1. BaYF5 (C2/c): HSE06 theoretical VBM–CBM gap 9.59 eV
2. monoclinic TaCoCa2O6 (P2_1/c, No. 14): r²SCAN+U overpotential for water oxidation to O₂ 1.16 V, free energy change from *OH to *O 2.39 eV, ΔG_OH* 0.57 eV, unsigned offset of the step free energy ΔG(OH → O) from 1.6 eV 0.79 eV
3. orthorhombic PdNiSi2 (110) surface (Pmc2_1, No. 26): r²SCAN (remark: on (110), nearest to Si) r2SCAN H2O* dissociation barrier 0.33 eV, energy of the H2O dissociation transition state with the r2SCAN functional -0.16 eV
4. beta-GeSe2 (001) surface: r²SCAN+rVV10 ionization potential (IP) 6.04 eV